Computed values

Q: What does PBEsol give for a (0001) film of Cr3N2 (about 7 Å thick, with P for the outermost N)?
A: The avg. NN distance rNN is 1.926 angstrom, the thickness d from the bottommost to the topmost atom is 7.755 angstrom and the dNN between a substituted site and the rest of the film is 2.240 angstrom.

Task: estimate the HSE06+D3 result for a two-dimensional structure of AlInCl6 [C2] (1-layer-thick film).
Answer: avg. NN distance rNN 2.356 angstrom, thickness d from the bottommost to the topmost atom 2.745 angstrom and lattice parameter along the a axis 6.233 angstrom

Q: What does PBEsol give for a slab cut parallel to the (001) plane of ZnNaKSe2 (around 8 Å in thickness, indices relative to the ordered structure's axes, outermost Se exchanged for S)?
A: The avg. NN distance rNN is 2.561 angstrom, the thickness d from the bottommost to the topmost atom is 6.142 angstrom and the dNN between a substituted site and the rest of the film is 2.170 angstrom.

Q: What does r2SCAN give for the (001) surface of YIrGa [Pnma] (7.7 Å film)?
A: The avg. NN distance rNN is 2.606 angstrom, the separation of the film's two opposite outermost atomic planes is 6.587 angstrom and the shortest nearest-neighbor distance is 2.508 angstrom.

Task: estimate the r2SCAN result for the (11-20) surface of Nb2Co3Zn2 [R-3m] (10.5 Å film).
Answer: avg. NN distance rNN 2.422 angstrom, separation of the film's two opposite outermost atomic planes 8.482 angstrom and shortest nearest-neighbor distance 2.377 angstrom

Task: estimate the HSE06 result for the (010) surface of Ag3AuS2 [Ibam] (12.7 Å film).
Answer: avg. NN distance rNN 2.471 angstrom, separation of the film's two opposite outermost atomic planes 10.73 angstrom and shortest nearest-neighbor distance 2.362 angstrom

Q: What does r2SCAN give for the (001) surface of PtS2 [Fd-3m] (12.5 Å film)?
A: The avg. NN distance rNN is 2.350 angstrom, the separation of the film's two opposite outermost atomic planes is 9.802 angstrom and the shortest nearest-neighbor distance is 2.273 angstrom.

Task: estimate the r2SCAN+rVV10 result for a sheet of Ag2TcI6 [R-3] (1 layer).
Answer: avg. NN distance rNN 2.771 angstrom, thickness d from the bottommost to the topmost atom 3.139 angstrom and lattice parameter along the a axis 7.241 angstrom

Task: estimate the PBEsol result for TiGe2O6 [C222] (remark: doubtful).
Answer: avg. NN distance rNN 1.747 angstrom and average distance from Ge to its 4 nearest neighbors 1.741 angstrom

Q: What does PBEsol give for the (001) surface of TiFeP [Pnma] (6.7 Å film)?
A: The avg. NN distance rNN is 2.321 angstrom, the separation of the film's two opposite outermost atomic planes is 5.541 angstrom and the shortest nearest-neighbor distance is 2.229 angstrom.

Q: What does r2SCAN give for a (1 0 0)-oriented Al2Ni surface [C2/m] (film thickness 19.3 Å)?
A: The avg. NN distance rNN is 2.481 angstrom, the separation of the film's two opposite outermost atomic planes is 17.60 angstrom and the shortest nearest-neighbor distance is 2.421 angstrom.

Task: estimate the r2SCAN result for a (1 1 0)-oriented Rh4ZrSc5 surface [P4/mmm] (film thickness 6.8 Å).
Answer: avg. NN distance rNN 2.711 angstrom, separation of the film's two opposite outermost atomic planes 4.674 angstrom and shortest nearest-neighbor distance 2.584 angstrom

Task: estimate the r2SCAN result for a (10-10)-oriented Y2BaS3 surface [P-3m1] (film thickness 13.8 Å).
Answer: avg. NN distance rNN 2.746 angstrom, separation of the film's two opposite outermost atomic planes 12.62 angstrom and shortest nearest-neighbor distance 2.556 angstrom

Q: What does r2SCAN give for a (11-20)-oriented RhRb2F6 surface [P-3m1] (film thickness 8.8 Å)?
A: The avg. NN distance rNN is 2.118 angstrom, the separation of the film's two opposite outermost atomic planes is 8.424 angstrom and the shortest nearest-neighbor distance is 1.866 angstrom.

Task: estimate the PBEsol result for a (0 1 0)-oriented RuSb surface [Pnma] (film thickness 9.5 Å).
Answer: avg. NN distance rNN 2.589 angstrom, separation of the film's two opposite outermost atomic planes 7.687 angstrom and shortest nearest-neighbor distance 2.556 angstrom

Q: What does r2SCAN give for the (10-11) surface of 4H-Ag [P63/mmc] (4.2 Å film)?
A: The avg. NN distance rNN is 2.831 angstrom, the separation of the film's two opposite outermost atomic planes is 2.570 angstrom and the shortest nearest-neighbor distance is 2.822 angstrom.

Task: estimate the PBEsol result for a slab cut parallel to the (10-10) plane of Zn6Pt3Sr2 (around 13 Å in thickness, indices relative to the ordered structure's axes, outermost Pt exchanged for Au).
Answer: avg. NN distance rNN 2.638 angstrom, thickness d from the bottommost to the topmost atom 11.80 angstrom and dNN between a substituted site and the rest of the film 2.528 angstrom

Task: estimate the PBEsol result for a (1 1 0)-oriented InTi3 surface [Fm-3m] (film thickness 6.9 Å).
Answer: avg. NN distance rNN 2.760 angstrom

Task: estimate the HSE06 result for the (010) surface of Zn2SeTe [Cm] (8.3 Å film).
Answer: avg. NN distance rNN 2.471 angstrom, separation of the film's two opposite outermost atomic planes 6.891 angstrom and shortest nearest-neighbor distance 2.401 angstrom

Task: estimate the PBEsol result for a (0 0 1)-oriented NiLa2S surface [Cmcm] (film thickness 4.1 Å).
Answer: avg. NN distance rNN 2.618 angstrom, separation of the film's two opposite outermost atomic planes 2.562 angstrom and shortest nearest-neighbor distance 2.382 angstrom

Task: estimate the HSE06 result for a (1 1 0)-oriented triclinic WCuO4 surface (film thickness 3.4 Å) (remark: not the ground state).
Answer: avg. NN distance rNN 1.802 angstrom, separation of the film's two opposite outermost atomic planes 4.075 angstrom and shortest nearest-neighbor distance 1.689 angstrom

Q: What does r2SCAN give for a (0 0 1)-oriented PtPS surface [P2_13] (film thickness 8.7 Å)?
A: The avg. NN distance rNN is 2.224 angstrom, the separation of the film's two opposite outermost atomic planes is 7.165 angstrom and the shortest nearest-neighbor distance is 2.110 angstrom.

Task: estimate the HSE06 result for a (0 0 1)-oriented orthorhombic perovskite FeNaF3 surface (film thickness 8.1 Å).
Answer: avg. NN distance rNN 2.044 angstrom, separation of the film's two opposite outermost atomic planes 7.401 angstrom and shortest nearest-neighbor distance 1.899 angstrom

Q: What does r2SCAN give for the (110) surface of TaCo2Al [Fm-3m] (4.2 Å film)?
A: The avg. NN distance rNN is 2.423 angstrom, the separation of the film's two opposite outermost atomic planes is 2.138 angstrom and the shortest nearest-neighbor distance is 2.398 angstrom.